crystal, symmetry, case, theory, remark, result
K3O4Cl, I4/mmm, -, HSEsol, -, min. optical phonon freq. at Γ (imag. as negative) 28.68 1/cm
Al3P2As, P3m1, +0.75% biaxial strain in the (0001) plane, PBEsol on HSE06 bands + SOC, -, "one-third of the trace of the electron mobility tensor at 300 K 487.9 cm² V⁻¹ s⁻¹; mean mobility of electrons parallel to the strained plane at T = 300 K 508.6 cm² V⁻¹ s⁻¹; out-of-plane component of the electron mobility μ_n under in-plane strain (300 K) 446.6 cm² V⁻¹ s⁻¹; directionally averaged hole mobility at 300 K 144.1 cm² V⁻¹ s⁻¹; in-plane averaged hole mobility μ_h (strained plane, T = 300 K) 202.0 cm² V⁻¹ s⁻¹; component of the hole mobility tensor normal to the strained plane at 300 K 28.35 cm² V⁻¹ s⁻¹"
Au2TiAl, "Fm-3m, #225", -, r²SCAN, without LO-TO splitting, maximum zone-center phonon frequency (no LO-TO splitting) 222 1/cm
La3CuSnSe7, "P6_3, #173", -, GGA-PBEsol, -, volume 25 Å³ per atom
LaScCuSi2, "I-4m2, #119", -, GGA-PBEsol, -, ΔH_f -0.6 eV per atom
Ca6Al2C, "C2/m, #12", in the Ca6Al2O lattice, GGA-PBEsol, -, mean nearest-neighbor separation 2.561 Å; mean C-site bond distance (CN = 6) 2.366 Å
La3Te2S, "P-3m1, #164", -, HISS, -, calculated electronic band gap 0.0 eV
TiRuAl2, "P4/mmm, #123", -, GGA-PBEsol, -, volume 15 Å³ per atom
Cd3Hg3Se2Te3S, "Cm, #8", -, PET-OMAD-S (machine-learned potential), -, K_0 46 GPa
Cs3GaF6, "P-1, #2", -, r²SCAN, -, "relative permittivity ε_r (electronic contribution, averaged over directions) 2.240; long-wavelength refractive index n_∞ averaged over polarisation directions 1.497"
V2NbFe, P4/mmm, -, r²SCAN, doubtful, electronic density of states near the Fermi level (within about 0.2 eV) 0.745 states/eV per atom; mean Fermi speed 3.886 10⁵ m/s; spin polarization ratio near the Fermi energy -22.43 %; largest atomic spin magnetic moment 2.477 μB
MgTaPd6, P4/mmm, -, optB86b-vdW, -, ΔH_f -0.6 eV per atom
Mg3PtAl3Si2, "P-62m, #189", -, rVV10, -, electronic density of states near the Fermi level (within about 0.2 eV) 0.235 states/eV per atom
HBr phase III, "Cmc2_1, #36", pressure: 1 GPa, rVV10, without LO-TO splitting, maximum zone-center phonon frequency (no LO-TO splitting) 2148 1/cm
In2Al4P5As, "P3m1, #156", -, GFN1-xTB (tight binding), -, K_0 68 GPa
ZrNbAl4, F-43m, "+1% biaxial strain in the (001) plane, other dimensions held", LDA, -, electronic density of states near the Fermi level (within about 0.2 eV) 0.399 states/eV per atom
PdTeO3, P21/m, +0.5% biaxial strain in the (001) plane, evGW0@r2SCAN, -, calculated smallest valence-to-conduction band gap at the same k-point 2.396 eV
SrCaSb, "I4/mmm, #139", pressure: 4 GPa, GGA-PBEsol, -, volume 30 Å³ per atom
YAuSi, "P6_3mc, #186", -, HSE06, -, electronic density of states near the Fermi level (within about 0.2 eV) 0.363 states/eV per atom
ZrAuAl, "F-43m, #216", -, GGA-PBEsol, -, min. optical phonon freq. at Γ (imag. as negative) 194.6 1/cm
ZrIr2Pt, "P4/mmm, #123", -, LDA, without LO-TO splitting, maximum zone-center phonon frequency (no LO-TO splitting) 217 1/cm
In2Ga3As3Bi2, "R3m, #160", -, HSE06, doubtful: it includes the strain energy of another functional's geometry, ΔH_f -0.2 eV per atom
ZrTiZn, I4mm, -, GGA-PBEsol, -, electronic density of states near the Fermi level (within about 0.2 eV) 1.121 states/eV per atom; mean Fermi speed 2.755 10⁵ m/s
ZrSn2Te6, "R-3, #148", -, rVV10, doubtful: it relaxed to a cell whose proportions differ from the given one's by over 8%, K_0 37 GPa